DFT results

According to PBEsol, MgZn2P2 in C2/m has an average volume per atom of 17 A^3/atom.
According to r2SCAN, a Fe_Mo center in D019 MoIr3 (1 in 6) has an average DOS within approximately ±0.4 eV of the Fermi level of 0.535 states/eV per atom, an electron spin polarization in an energy window around EF of 0.07 %, a net spin magnetization integrated over the cell of 4.525 μ_B and a highest spin moment of any atom of 3.435 μ_B.
According to MACE-MPA-0 (machine-learned potential), the (010) surface of HfZrSn in Pnma (9.6 Å film) has a specific surface energy of 1.4 J/m^2.
At the r²SCAN+D3(BJ) level, a sheet of Nb2IrS6 in C2/m (1 layer) shows a heat of formation of -0.9 eV per atom.
At the PBEsol level, CsYCdBr6 in P312 shows an elastic stiffness constant C33 of 11.93 GPa, an elastic stiffness constant C44 of 4.86 GPa, a Hill-averaged Poisson ratio of 0.343, a polycrystalline longitudinal elastic wave velocity vl of 2.193 km s⁻¹, a transverse wave speed cT in a polycrystalline solid of 1.072 km s⁻¹ and a θD^el of 105.2 K.
At the r2SCAN level, a vanadium substitutional on niobium (8-fold site) in Nb4Mo3Cr in P4/mmm (1 in 16) shows a unit-cell parameter a of 3.180 angstrom, a c-axis length of 12.70 angstrom, a mean dopant–neighbour distance over the 8 closest atoms of 2.736 angstrom and a relative change in volume per atom of -0.898 %.
At the r2SCAN level, Na2Li2ZrS4 in C2/m shows a heat of formation of -1.6 eV per atom.
At the PBEsol level, the Ga2AlB2As5(010) surface in Cm (5.6 Å film) shows a computed minimum direct band gap of 0.204 eV.
According to sX-LDA, the (100) surface of InAl2P2Sb in I-4m2 (4.1 Å film) has an ionization potential of 5.4 eV.
At the MACE-MPA-0 (machine-learned potential) level, the hexagonal holmium(III) oxide(0001) surface (11.5 Å film) (remark: not the ground state) shows a specific surface energy of 0.9 J/m^2.
According to PET-OMat-S (machine-learned potential), an Au_Pd center (site 1 of 2) in TiAl3-type Pd3In in I4/mmm (1 in 24) has a ΔE_sub of 0.1 eV.
At the PET-MAD-S 1.6 (machine-learned potential) level, Pt4PdAu in P4/mmm shows an isotropic shear modulus μ (Hill approximation) of 36.18 GPa, a Hill Young's modulus EH of 102.1 GPa, an elastic stiffness constant C11 of 254.4 GPa, an elastic stiffness constant C12 of 154.7 GPa, an elastic stiffness constant C13 of 170.8 GPa and an elastic stiffness constant C33 of 220.8 GPa.